Calculated properties

crystal, space group, case, functional, remark, result, experimental value
Ga3Al2As5, Cm, "neutral As vacancy (site 2 of 3), 30-atom cell", r2SCAN, "doubtful: the moment doesn't fit the electron count, so bands are partly filled on this k-mesh", net spin moment of the cell 0.555 μB; largest spin moment on one atom 0.050 μB, -
ordered PtGe0.5Si0.5, -, "thin (100)-oriented layer, ~8 Å slab cut parallel to {110} of the tetragonal parent structure, with Sn occupying the outermost Ge sites", PBE, -, work function 4.30 eV, -
alpha-stannous oxide, P4/nmm, "ultrathin sheet, N = 2 layers", LDA, -, electron affinity 3.78 eV, "SnO (P4/nmm): electron affinity = 3.8 eV (printed film about 4 nm thick, UPS)"
rhombohedral ordered Ga0.8Al0.2P, R3m, -, LDA, -, lattice constant a 3.822 Å; lattice constant c 46.81 Å; density 3.876 g/cm³; mean distance to the nearest neighbour 2.338 Å; shortest distance between two atoms 2.335 Å, -
Nb4SiGe2Sn3, Imm2, -, RPBE, -, energy of formation 0.10 eV per atom, -
monoclinic TaW, P2/m, "niobium on the tantalum site (next to 2 Ta and 6 W), substitution level 1/16", PBEsol, -, density of states within about 0.4 eV of the Fermi level 0.725 states/eV per atom, -
cubic B4PN3, P-43m, "neutral antisite phosphorus on the nitrogen sublattice, 64-atom supercell, referenced to the pure elements", PBE, -, defect formation energy 2.39 eV, -
tetragonal Ti2VN3, I4/mmm, -, LDA, -, density of states within about 0.2 eV of the Fermi level 0.555 states/eV per atom, -
K2NaAlF6, Fm-3m, "neutral K vacancy, 40-atom cell, from the pure elements", SevenNet-0+D3(BJ) (machine-learned potential), -, defect formation energy 5.29 eV, -
Nb2AsP, Imm2, "(010) surface, 6.8 Å film", PBE, doubtful: it includes the strain energy of another functional's geometry, surface energy 2.35 J/m², -
rhombohedral CdSnSb2, R3m, "gallium on the tin site, substitution level 1/7", PBEsol, -, lattice constant a 4.578 Å; lattice constant c 22.34 Å; mean distance from the doped site to its 4 nearest neighbours 2.712 Å; change in volume per atom -1.598 %, -
HfSSe, P3m1, "sheet, 5 layers", vdW-DF-cx, doubtful, ionization potential 5.21 eV, -
TiTa3C3, R3m, -, PBEsol, -, density of states within about 0.4 eV of the Fermi level 0.417 states/eV per atom, -
rhombohedral ordered In0.5Ga0.5AlO3, R3, "neutral gallium interstitial, 40-atom supercell, referenced to the pure elements", PBE, -, defect formation energy 6.85 eV, -
trigonal Ga5AlAs6, P3m1, "neutral aluminum interstitial, 36-atom supercell, referenced to the pure elements", r2SCAN, doubtful: it includes the strain energy of another functional's geometry, defect formation energy 2.36 eV, -
trigonal ordered In0.25Ga0.5Al0.25Sb(11-20), P3m1, film thickness 11.0 Å, PBEsol, -, ionization potential 4.77 eV, -
monoclinic HfZr7C3N5, Cm, -, PET-OMat-S (machine-learned potential), -, energy of formation -1.53 eV per atom, -
monoclinic MoReS2Te2, Cm, "ultrathin sheet, layer count 1", PBE+rVV10L, -, density of states within about 0.2 eV of the Fermi level 0.440 states/eV per atom, -
cubic ordered Mg2Si0.25Ge0.75, Pm-3m, "neutral antisite silicon on the germanium sublattice, 24-atom supercell, referenced to the pure elements", r2SCAN+D3(BJ), -, defect formation energy 0.46 eV, -
tetragonal PdAuAg6, P4/mmm, "neutral antisite silver on the gold sublattice, 32-atom supercell, referenced to the pure elements", PBEsol, -, defect formation energy 0.18 eV, -
SnSiGe2O8, P2/m, -, PBE, -, energy of formation -1.77 eV per atom, -
tetragonal ordered PbHf0.5Ti0.5O3, P4mm, "aluminum on the lead site, substitution level 1/8", PBE, "doubtful: the moment doesn't fit the electron count, so bands are partly filled on this k-mesh", net spin moment of the cell 0.703 μB; largest spin moment on one atom 0.107 μB, -
3R-CuRhO2, -, "palladium on the rhodium site, 25% Pd doping", PBE, "doubtful: the moment doesn't fit the electron count, so bands are partly filled on this k-mesh", net spin moment of the cell 0.563 μB; largest spin moment on one atom 0.300 μB, -
monoclinic In6Te3Se2S, Cm, -, PBE+D3(BJ), -, volume 28.3 Å³ per atom, -